First-principles data

Formula; Space group; Case; Theory; Remark; Result
bulk diffusion of Cl in fcc Rh; -; -; GGA-PBEsol; the same calculation in r2SCAN missed its lab check; "migration barrier of the pair of substitutional Cl and a vacancy on Rh sites 2.39 eV; migration barrier of the Cl interstitial or interstitialcy 1.51 eV"
amorphous indium gallium zinc oxide with an atomic ratio of In:Ga:Zn = 1:1:2; -; "O atom (bonded to 2 In and 1 Zn; to 2 In and 2 Zn without the defect; 2.23 Å from the defect) at an O vacancy (charge +2; the missing O was bonded to 2 In and 1 Ga; nearest metals In at 2.3 Å, In at 2.3 Å, Ga at 3.2 Å, Ga at 3.3 Å and Ga at 3.3 Å)"; r²SCAN; "such values missed their lab check; a learned potential made the glass; includes a lasting rearrangement of the glass"; "quadrupole coupling C_Q of ¹⁷O 6.37 MHz; field-gradient asymmetry η 0.67"
Al3Zr (zirconium trialuminide); I4/mmm; isolated [100] wire in vacuum, 0.81 nm in diameter,, D023 structure, 12 atoms per repeat, as Al9Zr3; PBEsol on rescaled r2SCAN geometries; "functionals differ widely on its moments; its moments gain little, and may vanish with more k-points"; density of states at the Fermi level 0.818 states/(eV atom)
SiH3(NMe2) adsorbed on α-quartz SiO2(10-10) with 7.6 vicinal silanols per nm²; -; coverage 0.76 per nm², intact; r2SCAN+rVV10; -; "net Bader charge on the adsorbate 0.11 e; vacuum level shift on adsorption -0.64 eV"
decomposition of SiHCl3* to SiCl3* + H* over silicon-terminated tetragonal WSi2(112) with preadsorbed fluorine (14.5 atoms/nm²); -; 1.24 nm² cell; optB88-vdW//rev-vdW-DF2; "the same calculation in rev-vdW-DF2 missed its lab check on clean surfaces' barriers; the surface itself rearranges; the layer rearranges into a lower form than its reference; the layer has a lower arrangement that the search missed; counts from the reactant's rearranged layer; may include a further rebuilding of the surface; the barrier may be too low, as DFT didn't follow the whole path"; activation barrier from the adsorbed reactant 1.79 eV
m-hafnia; -; complex formed by a tin-on-hafnium substitution and a niobium-on-hafnium substitution (Sn_Hf–Nb_Hf), charge -2, spin 1/2, about C1 symmetry, nucleus: Hf with 7 O at 2.05 to 2.23 Å, 3.39 Å from the atom with the most spin; r2SCAN on HSE06 geometries; -; net spin on the atom (in its Voronoi cell) 0.007 electrons
clean Si(111) (2×2) surface with adatoms and rest atoms; -; etch step SF4(g) → F (on 1 Si) + SF3 (on 1 Si) (SF4 breaking its S-F bond), 1.54 nm² cell; rev-vdW-DF2//r2SCAN+rVV10; not checked against measurements; "activation barrier (from the adsorbed state) 0.10 eV; transition-state energy (relative to the separated reactants) -0.54 eV; reverse barrier 3.13 eV"
single W adatom on Sn-substituted Al(111) (Sn in 1/4 of the top layer); -; -; RPBE; "the same calculation in r2SCAN+rVV10 missed its lab check on metal adatoms; the adatom is metastable, as it's lower once it enters or rearranges the surface; the adatom is partly embedded, or the surface buckles under it; the added element's arrangement is assumed"; adsorption energy from the free atom (negative if bound) -5.307 eV
amorphous indium gallium zinc oxide with an atomic ratio of In:Ga:Zn = 1:3:2; -; "O atom (bonded to 2 Ga and 1 Zn; 3.98 Å from the defect) at an O vacancy holding two H (charge +2; as one H on metal and a hydroxyl; the missing O was bonded to 1 Ga and 3 Zn; nearest metals Zn at 1.8 Å, Zn at 1.9 Å, Ga at 2.2 Å, Zn at 2.9 Å and Ga at 3.3 Å)"; r²SCAN; "such values missed their lab check; a learned potential made the glass"; "quadrupole coupling C_Q of ¹⁷O 5.47 MHz; field-gradient asymmetry η 0.28"
Ni_Cu at the Al-terminated θ-CuAl2(001)/O-terminated α-quartz SiO2(0001) coincidence interface; -; one solute atom per 1.08 nm², matched at 3:5 surface cells, rotated by 15°, SiO2 strained by 3.5% and -0.4%; RPBE; "not checked against measurements; an idealized interface, with no sites tried inside the SiO2; the partner has distorted"; segregation energy from a substitutional site in bulk CuAl2 (negative if bound) (most stable site) -0.28 eV
amorphous gallium-zinc oxide (5:1 Ga:Zn); -; "Ga atom (neighbours O at 1.85, 1.86 and 1.88 Å; H at 1.55 Å; nearest metal Ga at 2.75 Å; 1.55 Å from the defect) at interstitial H (charge -1; as H on metal; nearest metals Ga at 1.5 Å, Ga at 2.5 Å, Ga at 2.8 Å, Ga at 2.9 Å and Ga at 2.9 Å)"; HSE06 on r2SCAN geometries; "such values missed their lab check; a learned potential made the glass; usually not the lowest form at this charge; includes a lasting rearrangement of the glass"; "quadrupole coupling C_Q of ⁷¹Ga 21.7 MHz; field-gradient asymmetry η 0.89"
IrO2* on Ir(100); -; -; r2SCAN+rVV10//rev-vdW-DF2; the same calculation in rev-vdW-DF2 missed its lab check; "adsorption energy (negative if bound) -5.47 eV; formation energy (against Ir(s), H2O(g) and H2(g)) 1.39 eV"
PbZr0.5Ti0.5O3(001) thin-film capacitor (polar tetragonal P4mm phase) with Co-terminated CoAl(001) electrodes at zero bias (short circuit); -; 16 cation planes thick, ending in (Zr,Ti)O2 below and PbO above, ordered alloy, CsCl-type CoAl strained to fit the film, abrupt single-domain model, polarized toward the top interface, planes counted from the interface that the polarization points away from; r2SCAN+rVV10; not checked against measurements; "density of states at the Fermi level in cation plane 13 0.0020 per eV per cation; density of states at the Fermi level in cation plane 14 0.011 per eV per cation; density of states at the Fermi level in cation plane 15 0.055 per eV per cation; density of states at the Fermi level in cation plane 16 0.27 per eV per cation"
amorphous indium gallium zinc oxide with an atomic ratio of In:Ga:Zn = 3:1:1; -; "In atom (bonded to 6 O; 3.97 Å from the defect) at an O vacancy (charge 0; the missing O was bonded to 4 In; nearest metals In at 1.9 Å, In at 2.3 Å, In at 2.6 Å, In at 2.6 Å and In at 2.8 Å)"; HSE06 on r2SCAN geometries; "such values missed their lab check, which had only other elements; a learned potential made the glass; it may ionize in a larger cell"; quadrupole coupling C_Q of ¹¹⁵In -187 MHz
reaction intermediate of Mo(CH2CHCH2)4 + BH3 → MoH(CH2CHCH2)3 + BH2CH2CHCH2 (ligand exchange, gas phase); -; singlet, with both the old and the new bonds; ωB97X-D3(BJ); -; "B-C distance (bond that the reaction forms) 1.63 Å; B-C Mayer bond order (bond that the reaction forms) 0.97"
the reaction Al(CH3CH(CH2)CH3)2(EtCp)* → Al(CH3CH(CH2)CH3)2* + (EtCp)* on Al-terminated Ni2Al3(10-11); -; -; optB88-vdW//rev-vdW-DF2; "this method puts whole depositions too far uphill; an adsorbate's ring lies on the surface, and has nearly left its metal"; reaction energy (each species adsorbed separately) -0.66 eV